Calculated properties

1. amorphous In-Ga-Zn-O (In:Ga:Zn = 10:1:1), In atom (bonded to 5 O at 2.01 to 2.23 Å), defect-free, melt-quenched sample 3: HSE06 on r2SCAN geometries (remark: such values missed their lab check, which had only other elements; a learned potential made the glass; the sign means little, as η is near 1) ¹¹⁵In nuclear quadrupole coupling constant (C_Q) 170 MHz
2. an adatom of W on free-standing monolayer 2H-MoSe2: r2SCAN+rVV10 (remark: the same atoms are lower as another defect; such values missed their lab check) (2+/+) thermodynamic transition level above the valence band edge -0.45 eV, (2+/+) thermodynamic transition level below the conduction band edge 2.02 eV, ε(+2/+1) − E$_{vac}$ -6.03 eV, (+/0) thermodynamic transition level above the valence band edge 0.42 eV, (+/0) thermodynamic transition level below the conduction band edge 1.15 eV, ε(+1/0) − E$_{vac}$ -5.16 eV
3. amorphous In-Ga-Zn oxide (In:Ga:Zn = 1:3:6), O atom (bonded to 1 Ga and 2 Zn at 1.81 to 2.01 Å), defect-free, quenched sample 4: r2SCAN with semicore states (remark: such values missed their lab check; a learned potential made the glass; the sign means little, as η is near 1) electric quadrupole coupling constant C_Q of the O-17 nucleus -4.89 MHz
4. uncovered (110) face of tungsten, W atom (in C5O5W; bonded to 5 C, and to 3 W of the surface) of reacted W(CO)6 (split into C5O5W (on W) and CO (on W)), adsorption density 0.88 nm⁻²: RPBE ΔSCF on r2SCAN+rVV10 geometries (remark: its lab check passed, but had no case like this; other products may be lower; less sure for a transition metal in a compound) Fermi-referenced W 4f7/2 XPS binding energy calibrated to a single measured peak 31.13 eV, W 4f7/2 chemical shift referenced to the substrate's own W 4f7/2 line -0.26 eV
5. Cl-terminated Si(100)-(2×1), one Cl per surface dimer atom, reaction SiH4 → SiH3* + H* (opening one of the surface's Si-Si bonds), A = 1.18 nm², P = 10 Pa: transition-state theory on ωB97M-V//r2SCAN+rVV10 (remark: r2SCAN+rVV10 missed its lab check on sticking probabilities; with estimated vibrations) base-10 logarithm of the unimolecular rate constant from the adsorbed state in s⁻¹ at 250 °C -13.9
6. gas-phase dissociation Ir(Me-amd)(cod)⁻ → Ir(cod)⁻ + Me-amd, Me-amd: N,N'-dimethylacetamidinato, cod: 1,5-cyclooctadiene: ωB97M-V//ωB97X-D3(BJ) (remark: not checked against measurements; more diffuse functions might bind the anion more; the ion is at best metastable; a dipole-bound anion wouldn't show in this basis) dissociation energy at 0 K 4.03 eV
7. In$_{2}$O$_{3}$ (amorphous), O atom (bonded to 4 In at 2.17 to 2.27 Å), defect-free, melt-quenched sample 4: r2SCAN (remark: such values missed their lab check; a learned potential made the glass) electric quadrupole coupling constant C_Q of the O-17 nucleus 2.62 MHz, EFG asymmetry parameter η 0.64
8. amorphous gallium zinc oxide with an atomic Ga:Zn ratio of 1:2, Ga atom (bonded to 4 O; 2.59 Å from the defect) at an O vacancy (charge +2; the missing O was bonded to 1 Ga and 2 Zn; nearest metals Zn at 2.1 Å, Ga at 2.5 Å, Zn at 2.5 Å, Ga at 2.6 Å and Ga at 3.7 Å): r2SCAN (remark: not checked against measurements; a learned potential made the glass; without the cell's charged background, about 0.2 eV higher per unit of positive charge; with the core hole its sign may differ) initial-state ΔBE(Ga 1s) vs. the Ga mean in the defect-free film 0.63 eV, initial-state ΔBE(Ga 1s) vs. the same atom without the defect 0.46 eV
9. WF$_{2}$Cl + Cl⁺ + 2e⁻ channel in the electron ionization of gas-phase WF$_{2}$Cl$_{2}$: ωB97M-V//ωB97X-D3(BJ) (remark: not checked against measurements) thermodynamic threshold energy at 0 K 16.72 eV
10. reaction Ti(cyclo[CCHCHCHCH])* → Ti* + cyclo[CCHCHCHCH]* on Si-terminated C49-TiSi2(021) (axes a < c < b): rev-vdW-DF2 r(Ti···C) of the scissile bond in the transition structure 3.13 angstrom, ν$_{imag}$ of the transition state (magnitude, slab frozen) 54 1/cm, net adsorbate charge at the transition state from Bader analysis -0.27 e, zero-point energy correction to the forward activation energy -0.05 eV
11. amorphous silicon oxycarbide with 9% C and no H (modelled as Si42C10O64), reaction Si-O + H2 → Si-H + H-O of one molecule with one Si-O bond, at one 1.61 Å bond picked as typical, with the attacked Si bonded to 4 O, and the leaving O to 2 Si at an angle of 121° to the bond: transition-state theory on r2SCAN+rVV10 (remark: not checked against measurements; the glass is a bond-switching model; the attacked bond doesn't fully break; no tunnelling or back reaction) log10 prefactor (s⁻¹, incl. ZPE term, 900 °C) 9.2
12. one Sc atom on free-standing graphene with a single C vacancy whose 3 rim atoms are replaced by N: rev-vdW-DF2 on r2SCAN+rVV10 geometries (remark: the same calculation in r2SCAN+rVV10 missed its lab check; an electronic state is unsure) binding strength at the deepest site, measured from the isolated atom (positive if bound) 6.24 eV, energy change from an adatom on the pristine sheet to the most stable site -4.69 eV
13. an isolated pair of neutral Ga and Tc atoms, lowest electronic state found, relative to the separate atoms: scalar-relativistic PBE0 (remark: not checked against measurements) pair interaction energy at an interatomic distance of 1.3 Å 37.64 eV, pair interaction energy at an interatomic distance of 1.4 Å 23.77 eV, pair interaction energy at an interatomic distance of 1.5 Å 14.77 eV, pair interaction energy at an interatomic distance of 1.6 Å 8.591 eV, pair interaction energy at an interatomic distance of 1.8 Å 1.859 eV, pair interaction energy at an interatomic distance of 2 Å -0.864 eV
14. Pt in Fm-3m, free-standing 1.8 nm thick (110) film, 13 atomic layers, 300 K, current along [001]: r2SCAN on rescaled PBEsol geometries (remark: not checked against measurements) ballistic electrical conductance per unit transverse length 36.7 G₀/nm, Sharvin conductance per unit cross section G$_{Sh}$/A 1.57 ×10¹⁵ S/m², Sharvin conductance per unit area relative to the bulk value 0.758, σ/σ$_{bulk}$ (same constant τ) 0.583
15. amorphous indium zinc oxide with an atomic In:Zn ratio of 1:3, O atom (bonded to 4 Zn; 4.00 Å from the defect) at interstitial H (charge +1; as a hydroxyl; nearest metals Zn at 2.4 Å, Zn at 2.5 Å, Zn at 2.6 Å, In at 2.7 Å and Zn at 2.8 Å): r2SCAN (remark: such values missed their lab check; a learned potential made the glass; includes a lasting rearrangement of the glass) electric quadrupole coupling constant C_Q of the O-17 nucleus 3.02 MHz, EFG asymmetry parameter η 0.64
16. 4-atom In cluster on the bare GaN(10$\bar{1}$0) surface, no reaction with the surface: r2SCAN+rVV10 (remark: this method missed its lab check) energy of the heaped or upright form less the flat-lying form 1.17 eV